Simulation summary

* ZrCu (Pm-3m, cubic), biaxial ε∥ = +3%, (111) plane: EAM (force field) frequency of the lowest Γ-point optical mode (negative values denote imaginary frequencies) 186.0 1/cm
* AlB3N3As (P3m1): DFT-LDA (remark: doubtful: it includes the strain energy of another functional's geometry) enthalpy of formation -0.38 eV/atom
* InCo2ZrSc (Cmmm, orthorhombic): DFT-LDA distance from cobalt to the furthest atom in its first coordination sphere 2.783 Å
* Ta4Ge3C (P-43m): DFT (PBE) density 9.186 g/cm3, ⟨dNN⟩ 2.243 Å, a 5.566 Å, mean first-shell distance at the Ta site 2.061 Å
* ordered InGa0.5Al0.5Se3 (Cm, monoclinic): MACE-MPA-0 (machine-learned potential) enthalpy of formation -0.56 eV/atom
* Ba3Si2 (P4_32_12, tetragonal): DFT (PBEsol) Debye characteristic temperature from elastic data 199.8 K
* GeSi3 (Pmn21), +1.5% biaxial strain in the (001) plane: MACE-MPA-0 (machine-learned potential) strain energy per atom 3.590 meV atom⁻¹, avg. in-plane stress (+ = tension) 1.811 GPa
* polarite (PdBi), [100] axis strained by +1.5%, remaining dimensions unchanged: LAK calculated E_gap 0.00 eV [observed: unstrained PdBi (orthorhombic, Cmc21): band gap = 0 eV (a metal, no gap)]
* PtTiSi (F-43m, cubic), biaxial ε∥ = -1.6%, (001) plane: r2SCAN meta-GGA strain energy per atom 6.383 meV atom⁻¹, avg. in-plane stress (+ = tension) -3.725 GPa
* ZrPtSe4 (P2/m), +2.25% shear strain between [001] and [010]: SevenNet-0+D3(BJ) (machine-learned potential) strain energy per atom 0.492 meV atom⁻¹, shear component of the stress tensor 0.319 GPa
* NbHfCN (P4/mmm, tetragonal), at the lattice parameters of TiNbCN: DFT (PBEsol) near-Fermi-level density of states (DOS, window half-width ≈ 0.2 eV) 0.301 states/eV per atom, Fermi-surface average of vF 9.014 10⁵ m/s, Voigt–Reuss–Hill shear modulus 253.1 GPa, E_VRH 637.4 GPa, elastic constant C11 743.8 GPa, elastic constant C12 422.6 GPa
* BAlPSb (R3m, rhombohedral), P = 4 GPa: DFT (PBEsol) near-Fermi-level density of states (DOS, window half-width ≈ 0.2 eV) 0.311 states/eV per atom